DFT results

With PBE, we obtain for the (110) surface plane of zinc-blende CuCl [F-43m, #216] (13.1 Å slab) an E_vac − E_VBM of 5.22 eV.

With HSE06, we obtain for the (10-10) surface plane of trigonal Sn3SSe2 [P-3m1, #164] (10.8 Å slab) an E_vac − E_VBM of 4.64 eV.

With r2SCAN, we obtain for the (11-20) surface plane of rhombohedral ordered Cd0.5Zn0.5Se [R3m, #160] (8.4 Å slab) an E_vac − E_VBM of 6.03 eV.

Calculations on the (010) surface plane of monoclinic HgP4 [P2_1/c, #14] (13.0 Å slab) with r²SCAN+rVV10 yield an E_vac − E_VBM of 5.07 eV.

Calculations on the (11-20) surface plane of trigonal HgCd2S2Se [P3m1, #156] (6.4 Å slab) with HSE06 yield an E_vac − E_VBM of 6.27 eV.

With PBEsol, we obtain for the (11-20) surface of CdZnS2 [R3m] (4.0 Å film) an E_vac − E_VBM of 6.12 eV.

Calculations on a two-dimensional crystal of monoclinic MgCuClBr3 [Cm, #8] (layer number N = 1) with PBE+D3(BJ) (remark: doubtful) yield an E_vac − E_VBM of 6.52 eV.

With HSE06, we obtain for the (10-11) surface plane of A-type Sc2O3 (10.3 Å slab) an E_vac − E_VBM of 3.10 eV.

Calculations on the (11-20) surface of PbSb2O6 [P-31m] (8.1 Å film) with PBE yield an E_vac − E_VBM of 7.19 eV.

Calculations on the (010) surface plane of monoclinic ordered NbAs0.5P0.5 [Pc, #7] (19.1 Å slab) with r²SCAN+D3(BJ)-ATM yield an E_vac − E_VBM of 4.06 eV.

With r2SCAN, we obtain for the (100) surface plane of orthorhombic Na2TeO3 [Pma2, #28] (5.3 Å slab) an E_vac − E_VBM of 4.07 eV.

Calculations on the (110) surface of SnGe [F-43m] (6.6 Å film, hydrogen-capped) with PBE yield an E_vac − E_VBM of 4.67 eV.

Calculations on the (111) surface plane of cubic CaCl2 [Fm-3m, #225] (7.6 Å slab) with PBE yield an E_vac − E_VBM of 7.38 eV.

With PBE, we obtain for the (11-20) surface plane of wurtzite HgTe [P6_3mc, #186] (11.5 Å slab) an E_vac − E_VBM of 4.92 eV. Experiment gives HgTe (F-43m) an ionisation energy of 5.5 eV (photoelectric threshold).

With PBE+D3(BJ), we obtain for a two-dimensional crystal of monoclinic ordered ScSbS1.5Te1.5 [Cm, #8] (2 layers thick) (remark: doubtful) an E_vac − E_VBM of 4.81 eV.

With PBE, we obtain for the (311) surface plane of Ge (H-passivated thin film, t = 8.7 Å) an E_vac − E_VBM of 4.80 eV.

With PW91, we obtain for a two-dimensional crystal of ordered Mg0.5Cd0.5Cl2 an E_vac − E_VBM of 7.93 eV.

With PBEsol, we obtain for a (11-20) film of GaP (about 8 Å thick, with As for the outermost P) an E_vac − E_VBM of 5.35 eV.

Calculations on the (11-20) surface plane of trigonal ordered Si0.5Ge0.5 [P-3m1, #164] (H-passivated thin film, t = 7.9 Å) with HSEsol yield an E_vac − E_VBM of 5.19 eV.

Calculations on the (11-20) surface plane of 4H-ZnS (5.8 Å slab) with HSE06@PBE yield an E_vac − E_VBM of 7.01 eV. In experiments on ZnS (phase not stated), the ionisation energy is 7.5 eV (photothreshold).

With PBE, we obtain for the (11-20) surface of LuScPt2Bi2 [R3m] (9.3 Å film) (remark: doubtful: the k-points may have missed a band edge, or a crossing of bands) an E_vac − E_VBM of 3.85 eV.

With PBE+D3(BJ), we obtain for a two-dimensional crystal of orthorhombic Bi2S3 (2 layers thick) an E_vac − E_VBM of 5.52 eV.

Calculations on a two-dimensional crystal of rhombohedral GeSb2Se4 [R3m, #160] (layer number N = 1) with rev-vdW-DF2 (remark: doubtful) yield an E_vac − E_VBM of 5.04 eV.

Calculations on the (010) surface plane of monoclinic Sc2In3AlN6 [C2/m, #12] (14.4 Å slab) with r2SCAN yield an E_vac − E_VBM of 3.93 eV.